{"compound": "W5B4C3", "space_group": "P-6m2", "method": "r2SCAN", "inverse absorption coefficient α⁻¹ at 30.4 nm from time-dependent density functional theory [nm]": 18.9, "inverse absorption coefficient α⁻¹ at 58.4 nm from time-dependent density functional theory [nm]": 5.3, "R(30.4 nm) from TDDFT [%]": 0.54, "R(58.4 nm) from TDDFT [%]": 43.6}
{"compound": "TbNbO4", "space_group": "C2/c", "method": "r2SCAN", "absolute ratio of negative- to positive-Grüneisen mode contributions to thermal expansion at 300 K, calculated with r²SCAN [%]": 0.00, "r²SCAN coefficient of thermal expansion along the direction of lowest expansion at 300 K [×10⁻⁶ K⁻¹]": -19.0, "r2SCAN linear thermal expansion coefficient (LTEC) along the direction of maximum expansion at 300 K [×10⁻⁶ K⁻¹]": 37.4, "spread in linear thermal expansivity among the three axes at 300 K calculated with r2SCAN [×10⁻⁶ K⁻¹]": 56.3, "lowest axial thermal expansion coefficient α_min at 300 K from r²SCAN [×10⁻⁶ K⁻¹]": -19.0}